{"compound": "InGaZnO₄ in the amorphous phase", "system": "Ga atom (bonded to 4 O; 3.77 Å from the defect) at interstitial H (charge -1; as H on metal; nearest metals Zn at 1.6 Å, In at 2.0 Å, Zn at 2.5 Å, Zn at 2.5 Å and Ga at 3.0 Å)", "method": "r²SCAN", "remark": "such values missed their lab check; a learned potential made the glass; usually not the lowest form at this charge", "⁷¹Ga quadrupolar coupling constant C_Q [MHz]": 19.3, "asymmetry parameter η of the electric field gradient tensor": 0.82}
{"compound": "amorphous 2:1:1 indium-gallium-zinc oxide", "system": "In atom (neighbours O at 2.05, 2.11, 2.16, 2.17 and 2.18 Å; nearest metal Zn at 3.06 Å; 2.52 Å from the defect) at interstitial H (charge +1; as a hydroxyl; nearest metals In at 2.5 Å, Ga at 2.7 Å, In at 2.7 Å, In at 2.8 Å and In at 3.1 Å)", "method": "r2SCAN ΔSCF", "remark": "not checked against measurements; a learned potential made the glass; without the cell's charged background, about 0.2 eV higher per unit of positive charge", "In 3d core-level shift (CLS) from the mean In binding energy in the pristine film [eV]": 0.55}
{"compound": "O vacancy with added S near the amorphous SiO₂/amorphous InGaZnO₄ interface (model 2)", "system": "5.7 Å into the amorphous SiO2 from interface 1", "method": "TASK", "remark": "one site in one model; shallow levels aren't counted", "equilibrium charge state over the entire bandgap of amorphous InGaZnO₄ [e]": 0.00}
{"compound": "the gas-phase ion-pair formation e⁻ + HfFCl2 → HfFCl⁺ + Cl⁻ + e⁻", "method": "B2GP-PLYP-D3(BJ)//ωB97X-D3(BJ)", "remark": "not checked against measurements", "0 K thermochemical limit for the reaction [eV]": 9.23}